ZnMnTe2 (space group Pmmm, #47) by PBEsol → unit-cell edge length a 3.975 angstrom, lattice parameter b 3.995 angstrom, unit-cell parameter c 5.688 angstrom, volumetric mass density 6.904 g/cm^3, ⟨dNN⟩ 2.818 angstrom
CsTiICl2 (space group P4/mmm, #123) by PBEsol → unit-cell edge length a 5.070 angstrom, unit-cell parameter c 5.686 angstrom, volumetric mass density 4.300 g/cm^3, ⟨dNN⟩ 2.807 angstrom, minimum first-shell distance around Ti 2.535 angstrom, maximum distance from Ti to its first-shell neighbors 2.843 angstrom